Computed values

When the reaction Hf* + 4 F* + 3 CH3OH(g) → HfF(OCH3)3(g) + 3 HF(g) at the added Hf atom (originally bonded to 6 F) on HfF4(100) with one added HfF4 unit (in-plane supercell area: 1.52 nm2) is calculated with HSE06-D3(BJ)//r²SCAN+rVV10 (remark: r2SCAN+rVV10 missed its lab check on which materials etch), the overall reaction energy per atom removed is 2.87 eV. We ran HSE06 on r²SCAN geometries on a Zn atom (bonded to 4 O; 2.39 Å from the defect) at interstitial H (charge -1; as a hydroxyl; nearest metals Zn at 2.4 Å, Ga at 2.6 Å, Zn at 2.6 Å, Ga at 2.7 Å and Zn at 2.8 Å) in a-InGaZnO (In:Ga:Zn = 1:1:4) (remark: such values missed their lab check; a learned potential made the glass; the structure isn't a minimum in HSE06; it may ionize in a larger cell; metals trap two of the electrons, and in HSE06 such forms are almost never as stable as charge +1; includes a lasting rearrangement of the glass) and found that its quadrupole coupling C_Q of ⁶⁷Zn is 15.8 MHz.